First-principles data

WTiSi3C5 in P3m1, -2.4% uniaxial strain along [11-20] by HISS (remark: doubtful: the cells may differ in a second way, such as a distortion that only some of them made, so their differences needn't come from the stated change) → average DOS within approximately ±0.2 eV of the Fermi level 0.130 states/eV per atom, strain energy 3.135 meV per atom, uniaxial normal stress (compression negative) -7.930 GPa
NbIr3 in Pm-3m, +1% uniaxial strain along [110] by rev-vdW-DF2 → average DOS within approximately ±0.2 eV of the Fermi level 0.413 states/eV per atom, ⟨vF⟩ 5.946 10⁵ m/s, strain energy 2.406 meV per atom, uniaxial normal stress (compression negative) 5.162 GPa
TiO3 in P63/mmc by PBEsol+SOC → average DOS within approximately ±0.2 eV of the Fermi level 0.285 states/eV per atom
RhCu2Al2 in Cm, on the lattice of AgCu2Al2 by PBEsol → average DOS within approximately ±0.2 eV of the Fermi level 0.344 states/eV per atom, direction-averaged Drude plasma frequency 4.719 eV, directionally averaged resistivity–mean free path product 13.67 10⁻¹⁶ Ω m²
Ga3GeSe2 in Immm by PBEsol → average DOS within approximately ±0.2 eV of the Fermi level 0.228 states/eV per atom, arithmetic mean of the Voigt and Reuss shear moduli 39.04 GPa, aggregate Young's modulus Y (VRH) 98.16 GPa, isotropic Poisson ratio (VRH) 0.257, aggregate compressional wave velocity VP 4.377 km/s, speed of sound (shear waves, polycrystal) 2.503 km/s
CaLaRu2Sn2 in P4mm, +4.5% biaxial strain in the (001) plane by HSE06 → average DOS within approximately ±0.2 eV of the Fermi level 0.423 states/eV per atom, strain energy 55.33 meV per atom, average in-plane normal stress (+ tensile, − compressive) 7.645 GPa
Zr2NiSi in P21/m by r2SCAN+rVV10 → average DOS within approximately ±0.2 eV of the Fermi level 0.858 states/eV per atom
Mg3Au2Cu in Cmmm by AM05 → average DOS within approximately ±0.2 eV of the Fermi level 0.271 states/eV per atom